DFT results

HSE06 gives S on Bi's site in Bi2OS2 (space group P4/nmm) (site 2c at 0.25 0.25 0.63) a (0/1+) charge transition level above the VBM of 0.56 eV, a (0/1+) charge transition level below the CBM of 0.72 eV, a (1-/0) charge transition level above the VBM of 0.73 eV and a (1-/0) charge transition level below the CBM of 0.56 eV.